We ran rev-vdW-DF2 on WMo3S4Te4 (space group P-6m2) and found that its atomic volume is 21 Å³ per atom. When tetragonal CsNa₂TaSe₄ (space group I-42m) is calculated with DFT-PBEsol, the hole effective mass mh* harmonically averaged over directions is 1.281 mₑ. When monoclinic CaCuSbTe₃ (space group P2₁/m) is calculated with SG4, the CBM effective mass is 0.21 mₑ. When cubic SrTiO₃ (space group Pm-3m) ((111) biaxial strain, ε = -1.2%) is calculated with DFT-PBEsol, the cell parameter a is 3.871 Å, the density ρ is 5.256 g/cm^3, the average nearest-neighbor distance ⟨dNN⟩ is 2.092 Å, the smallest first-neighbour distance of titanium is 1.935 Å, the maximum first-shell Ti–neighbour separation r_max is 1.935 Å and the out-of-plane strain normal to (111) is 0.807 %. In experiments on unstrained SrTiO3 (Pm-3m), the density is 5.13 g/cm³ (specific gravity). In experiments on unstrained SrTiO3 (cubic perovskite, Pm-3m), a = 3.91 Å.